Computed values

Task: estimate the WC result for InYAl4 in P-3m1, #164.
Answer: theoretical energy gap 0.00 eV

Q: What does HSE06+D3(BJ) give for ordered Hf0.5Ti0.5O3 in Pm, #6?
A: The E_f is -2.31 eV/atom.

Q: What does PET-OMAD-S (machine-learned potential) give for T2-MgAl2C2?
A: The bulk elastic modulus is 138 GPa.

Q: What does G0W0+BSE give for GaAlN2 in P-4m2 (-0.8% biaxial strain in the (001) plane)?
A: The BSE refractive index at 589 nm is 2.277.

Q: What does rVV10 give for Sr2K3TlO4 in Cm?
A: The GH is 13.47 GPa, the isotropic Young's modulus in the Voigt–Reuss–Hill (VRH) scheme is 34.61 GPa, the ω_max(Γ) of the simulation cell is 395.5 cm⁻¹, the mixing enthalpy with respect to R-3m SrTl2O2 and R-3m SrK2O2 is -76.14 meV/atom, the polycrystalline Poisson's ratio ν (Hill average) is 0.285 and the vL (polycrystal) is 3.226 km s⁻¹.

Q: What does rev-vdW-DF2 give for Ra2SrWO6 in C2/m, #12 (remark: doubtful)?
A: The directionally averaged hole effective mass (harmonic mean) is 9.207 m_e.

Q: What does PET-OMAD-S+D3(BJ) (machine-learned potential) give for ZnSb2Se in R3m, #160 (remark: without LO-TO splitting)?
A: The highest Γ-point phonon frequency is 214 cm⁻¹.

Q: What does r2SCAN+D3(BJ) give for HfSnSe4 in C2/m, #12?
A: The crystallographic density Dx is 6.522 g cm⁻³, the mean nearest-neighbor separation is 2.680 Å, the cell parameter a is 13.97 Å, the b is 3.777 Å, the c-axis length is 6.649 Å and the conventional-cell β is 117.2 °.

Task: estimate the PBEsol+SOC result for ZrMoP in P-62m, #189.
Answer: N(E) within ~0.2 eV of EF 0.422 states/eV per atom

Task: estimate the PET-OMAD-S (machine-learned potential) result for BaAgZn2Ga in Imm2, #44 (pressurized to 2 GPa).
Answer: mean atomic volume 21.1 Å³/atom

Q: What does revTPSS give for Pt4AgCu5 in Pmmm?
A: The theoretical energy gap is 0.00 eV.

Task: estimate the r²SCAN result for RbHS in Cmcm, #63 (pressurized to 1.5 GPa).
Answer: mean atomic volume 23.5 Å³/atom

Q: What does WC give for La2Pd3NiAl2 in P3m1?
A: The N(E) within ~0.2 eV of EF is 0.610 states/eV per atom.

Task: estimate the HSE12 result for SrCu3Ga in I4mm.
Answer: mean atomic volume 19.0 Å³/atom

Task: estimate the HSE result for KAgZn3O4 in Cm, #8 (+0.8% equibiaxial strain in (010)).
Answer: theoretical energy gap 1.71 eV

Q: What does PBE0-1/3 give for SnGeSi4 in P3m1, #156 (pressurized to 2 GPa)?
A: The theoretical minimum vertical band gap is 2.069 eV.